We ran a collision-limit estimate on PBE0-D3(BJ) on the gas-phase reaction Ga(nacnac)3 → Ga(nacnac)2 + nacnac (nacnac: N,N'-dimethyl-2,4-pentanediiminato) (remark: not checked against measurements) and found that its log10 of an upper bound on the high-pressure rate constant in s⁻¹ at 200 °C is -5.8, its log10 of an upper bound on the high-pressure rate constant in s⁻¹ at 300 °C is -0.7 and its log10 of an upper bound on the high-pressure rate constant in s⁻¹ at 400 °C is 2.8.

When a Ga atom (bonded to 4 O; 3.51 Å from the defect) at an O vacancy (charge 0; the missing O was bonded to 1 In, 1 Ga and 1 Zn; nearest metals Ga at 1.6 Å, Zn at 1.8 Å, In at 2.0 Å, Zn at 3.4 Å and Ga at 3.5 Å) in amorphous In-Ga-Zn-O (In:Ga:Zn = 1:2:1) is calculated with LAK on r2SCAN geometries (remark: such values missed their lab check; a learned potential made the glass), the gallium-71 quadrupolar coupling C_Q is 7.1 MHz.

We ran GGA-PBEsol on wurtzite GaN with Zn on 18.8% of the cation sites and compensating vacancies on 6.25% of the N sites (stress-free, one quasi-random Ga39Zn9N45 cell, single domain) (remark: not checked against measurements; the gap is narrow, which makes responses unsure) and found that its piezoelectric coefficient e33 is 0.80 C/m2, its piezoelectric coefficient e31 is -0.45 C/m2, its piezoelectric coefficient e15 is -0.28 C/m2 and its effective piezoelectric stress coefficient e31,f of a clamped film is -0.68 C/m2.

When polar o-HfO2 with 6.25% of the cations replaced by Sn (no applied stress, random alloy modelled by one Hf30Sn2O64 SQS, single-domain, axis convention: 1 the longest axis, 3 parallel to P on the fluorite-referenced branch) is calculated with r2SCAN+rVV10 (remark: not checked against measurements), the piezoelectric strain coefficient d33 is -2.5 pm/V, the piezoelectric strain coefficient d31 is -3.9 pm/V, the piezoelectric strain coefficient d32 is -1.6 pm/V, the piezoelectric strain coefficient d15 is -3.4 pm/V, the piezoelectric strain coefficient d24 is 5.6 pm/V and the effective d33,f of a film clamped by its substrate, along c is -4.01 pm/V.

We ran HSE06//r2SCAN+rVV10 on the removal of one surface atom as SiHF2(g) on Si(110) with a full top-site H termination (one H per top Si atom) after adsorbing 1.6 HF per nm² (lateral cell area of 1.25 nm²) (remark: not checked against measurements; a rebuilt layer, which a real surface needn't reach; an upper bound) and found that its removal energy at the easiest site found, with any ligands taken from the surface is 2.84 eV.

We ran transition-state theory on optB88-vdW//r2SCAN+rVV10 on the reaction nPrCOOH → C4H7O2* + H* (by C-H scission; nPrCOOH = butanoic acid) on Cu (111), bare (in-plane cell area 0.88 nm², pressure of the gas 10 Pa) (remark: r2SCAN+rVV10 missed its lab check on sticking probabilities; assumes that the H is carried off; with estimated vibrations) and found that its log10(r_net / s⁻¹) per site at 150 °C, competing reactions neglected is -7.7, its log10(r_net / s⁻¹) per site at 250 °C, competing reactions neglected is -6.2, its log10(r_net / s⁻¹) per site at 350 °C, competing reactions neglected is -5.2 and its log10(r_net / s⁻¹) per site at 450 °C, competing reactions neglected is -4.4.

We ran r²SCAN on slip by 1/3[-1-123] on the (11-22) plane in InP (indium phosphide) in #186 (glide plane in the 1.33 Å interlayer gap) (remark: not checked against measurements) and found that its γus (normal and lateral relaxation) is 1501 mJ/m² and its normalized displacement at the GSFE curve maximum, with sideways relaxation also allowed is 0.75.

We ran HSE06 + Boltzmann transport with a constant mean free path on LaPdSb in #194 (geometry optimized at the r²SCAN level) (remark: the same calculation in r2SCAN missed its lab check; without dispersion, so weakly bound layers or chains may lie too far apart; its Fermi surface is small, so slight doping could change this greatly; so anisotropic that a polycrystal's value can lie far from the mean) and found that its ordinary Hall coefficient for B ∥ a and ωcτ ≪ 1 at 295 K (RH < 0 for electrons) is 8.71 ×10⁻¹⁰ m³/C, its ordinary Hall resistivity per unit field ρH/B at 295 K for weak B along c (negative for electron-like conduction) is 4.51 ×10⁻¹⁰ m³/C and its direction-averaged ordinary low-field Hall coefficient RH at 295 K (negative for electrons) is 7.30 ×10⁻¹⁰ m³/C.

When O-vacancy defect in a-InGaZnO4 cooled at 3 K ps⁻¹ (simulation cell of 168 atoms, sample ID 5, Fermi level at the conduction band bottom, energies vs. ½O2) is calculated with HSE (remark: a learned potential made the glass; not checked against measurements), the site-minimum formation energy, charge +2 is 2.16 eV and the site-minimum formation energy, charge 0 is 2.59 eV.

When the bound F–vacancy pair, with the vacancy on the Nb site, in NbAl3 (niobium trialuminide) in #139 is calculated with PBEsol on rescaled r2SCAN geometries (remark: not checked against measurements), the base-10 logarithm of the number of vacancies per host atom needed to bind half of the fluorine atoms at 100 °C is -33.5, the base-10 logarithm of the number of vacancies per host atom needed to bind half of the fluorine atoms at 400 °C is -19.1 and the base-10 logarithm of the number of vacancies per host atom needed to bind half of the fluorine atoms at 800 °C is -12.4.

We ran r2SCAN on r2SCAN+rVV10 geometries on an N atom (in C2H6NSi; bonded to 2 C and Si) of reacted SiH3(NMe2) (split into C2H6NSi (on Ir) and 3 × H (on Ir)) on bare Ir(111) (coverage 0.98 per nm²) (remark: other products may be lower) and found that its ground-state q_Bader(N) is -1.59 e, its N Bader charge (core-hole state, incl. hole charge) is -1.35 e and its ΔN_Bader of the adsorbate (core-hole state minus ground state, overestimates charge transfer) is 0.70.

We ran PBEsol ΔSCF on r2SCAN+rVV10 geometries on a surface W atom (bonded to 10 W, and to Hf of the adsorbate; 0.1 Å below the adsorbate-free surface's top heavy atom) beside intact adsorbed Hf(OMe)4 on bare (110)-oriented tungsten surface (0.88 nm⁻² coverage) (remark: its lab check passed, but had no case like this) and found that its Fermi-referenced W 4f7/2 XPS binding energy calibrated to a single measured peak is 30.81 eV and its EB(W 4f7/2) − EB(substrate W 4f7/2) is -0.58 eV.